Computed values

Formula & Space group & System & Method & Remark & Result \\
\hline
the reaction Rh(cyclo[CH2CHCHCHCHCH])(MeCp)* → Rh(MeCp)* + cyclo[CH2CHCHCHCHCH]* on Rh(211) & - & - & harmonic transition-state theory on optB88-vdW//rev-vdW-DF2 & the same calculation in rev-vdW-DF2 missed its lab check on barriers & log10 kb (s⁻¹ per site, unit coverages) at 300 °C 6.6 \\
gas-phase reaction VOCl3 → VCl3 + O & - & - & a collision-limit estimate on r2SCAN-D4//PBE0-D3(BJ) & not checked against measurements & log10 k∞ (s⁻¹), upper bound, 200 °C -47.2; log10 k∞ (s⁻¹), upper bound, 300 °C -35.8; log10 k∞ (s⁻¹), upper bound, 400 °C -27.8 \\
ZrSi2-type LuGe2 & - & - & r²SCAN & not checked against measurements & ρ₀λ product along a (constant mean free path approximation) 12.2 ×10⁻¹⁶ Ω m²; b-axis ρ₀λ figure of merit in the constant-mean-free-path approximation 22.9 ×10⁻¹⁶ Ω m²; ρλ along the c axis at constant λ 9.42 ×10⁻¹⁶ Ω m²; product of bulk resistivity and electron mean free path, averaged over current directions, with constant mean free path 12.9 ×10⁻¹⁶ Ω m² \\
InGaZnO4 in a low-density amorphous state at 4.75 g/cm³ & - & O atom (bonded to 1 In, 1 Ga and 1 Zn at 1.81 to 2.15 Å), no defects, quench #7 & HSE06 on r2SCAN geometries & such values missed their lab check; a learned potential made the glass & ¹⁷O NMR quadrupolar coupling parameter C_Q 5.29 MHz \\
the gas-phase reaction WCl5 + Si(OOH)(OSiH3)3 → W(OOSi(OSiH3)3)Cl4 + HCl & - & second reactant: a molecular model of a hydroperoxide; surface modeled: silica & PW6B95-D3(BJ)//ωB97X-D3(BJ) & not checked against measurements; the new group bends back onto the metal, which a surface may not allow; strong spin-orbit coupling is left out & ΔrH(298 K) -40.1 kJ/mol \\
interstitial H in amorphous In-Ga-Zn oxide (In:Ga:Zn = 2:1:1) & - & 171-atom sample no. 7, Fermi level at the conduction band minimum, against ½H2 & DD-PBE0 & a learned potential made the glass; not checked against measurements; includes a lasting rearrangement of the glass & formation energy of the charge -1 defect at its most stable site as an OH group with two electrons trapped alongside -0.51 eV \\
a-In-Ga-Zn-O (In:Ga:Zn = 1:3:2) containing an H_i defect & - & -1 charge state, Ga–OH–Zn hydroxyl, d(Ga–O) = 1.83 Å, d(Zn–O) = 2.19 Å, d(H···O) = 1.94 Å to the next O & r²SCAN & a learned potential made the glass; this method's wavenumbers just missed their lab check & harmonic O-H stretching frequency 3466 cm-1; O-H bond length 0.979 angstrom; Bader atomic charge of H 0.60 e \\
wurtzite CdSe & - & substitutional gallium impurity at the cadmium site (Ga_Cd) & DD-RSH-CAM & this method missed its lab check & most positive stable charge 1 e; lowest stable charge state q 0.00 e \\
Mo3Si & Pm-3n & molybdenum interstitial (Mo_i) & PBEsol & not checked against measurements; its lowest form is Mo on Si's site plus Si interstitial & defect formation energy (effective), E_f^eff, for the on-stoichiometry crystal at 300 °C 7.55 eV \\
a free-standing (101) film of 8 cation layers cut from polar orthorhombic (Pca21) HfO2 & - & polar axis c, with 3 × (O replaced by NH) on each face per 36 Å² cell & r2SCAN on r2SCAN+rVV10 geometries & not checked against measurements; it may have no barrier to the lower form; sensitive to the arrangement of H; only metastable & vacuum level on the side the polarization points toward minus that on the opposite side -1.86 eV \\
4H-SiC & - & nitrogen–nitrogen defect pair (N_i–N_i), 4H polytype, charge 0, C1 symmetry, local vibrational mode: the highest of 5 found about its light atoms, shared by the defect's N and N & r²SCAN & - & ¹⁴N → ¹⁵N isotope shift of the harmonic frequency with both defect N atoms substituted -34.7 cm-1; ¹²C→¹³C isotope shift of the harmonic frequency for one C atom 1.43 Å from the defect's N -4.6 cm-1 \\
H transfer to the surface (H2O* → OH* + H*) on the Si-terminated (112) slab of tetragonal MoSi2 with a preadsorbed O layer of 14.5 atoms nm⁻² & - & supercell area of 1.24 nm² & harmonic transition-state theory on r2SCAN+rVV10//rev-vdW-DF2 & the same calculation in rev-vdW-DF2 missed its lab check on clean surfaces' barriers; the surface itself rearranges; the layer has a lower arrangement that the search missed; the barrier may be too high, as the path starts above the reactants' lowest state; the layer rearranges into a higher form than its reference, and a lower one may exist; may include a further rebuilding of the surface & log10 of the forward rate constant in s⁻¹ at 200 °C -0.2; log10 of the forward rate constant in s⁻¹ at 300 °C 2.2; log10 of the forward rate constant in s⁻¹ at 400 °C 3.9 \\
F-43m 3C-SiC with 0.926% Sb occupancy of the C site (4.5×10²⁰ cm⁻³) & - & periodically doped with neutral impurities, r2SCAN cell parameters from before doping, excluding SOC & r²SCAN & not checked against measurements & band velocity at the Fermi surface normalized to the undoped band's (corrected for the dopant array's band folding) 1; Fermi-surface spectral weight of the unfolded band 82 %; Sb contribution to the band at the Fermi level 2.7 %; band weight on replaced host atom (undoped, at FS) 0.3 % \\
TaN & P-6m2 & WC structure, (11-20) biaxial tension, equal in-plane strains, zero out-of-plane normal stress & r²SCAN & - & strain along the plane normal under 0.8% biaxial strain -0.4 %; strain along the plane normal under 2% biaxial strain -1.0 %; strain along the plane normal under 4% biaxial strain -1.7 %; strain along the plane normal under 6% biaxial strain -2.4 %; strain along the plane normal under 8% biaxial strain -3.0 %; strain along the plane normal under 10% biaxial strain -3.6 % \\
β-Si3N4(0001) surface with 6.0 NH2 and 6.0 NH groups per nm² & - & Hf atom (in BCl2H5HfN3; bonded to 3 N, and to 4 N of the surface) of the adsorbed product of the step Hf-N-H* + BCl3 → Hf-N-BCl2* + HCl (earlier: HfCl4 binds at N-H and loses Cl as HCl, then NH3 replaces the grafted group's Cl with NH2, releasing HCl (three times)), adsorbed at a surface density of 0.67 × 10¹⁴ per cm² & HSE06 ΔSCF on r2SCAN+rVV10 geometries & not checked against measurements; the product may have lower forms; less sure for a transition metal in a compound & Hf 4f7/2 binding energy shift relative to Hf bonded to 4 Cl in gas-phase HfCl4 -4.89 eV \\
amorphous oxide with a metal composition of In:Ga:Zn = 2:2:1 & - & O atom (bonded to 1 In and 2 Ga; 3.80 Å from the defect) at interstitial H (charge -1; as a hydroxyl; nearest metals Ga at 2.3 Å, In at 2.7 Å, Ga at 2.9 Å, In at 2.9 Å and Ga at 2.9 Å) & HSE06 on r2SCAN geometries & such values missed their lab check; a learned potential made the glass; metals trap two of the electrons, and in HSE06 such forms are almost never as stable as charge +1 & ¹⁷O NMR quadrupolar coupling parameter C_Q 5.41 MHz \\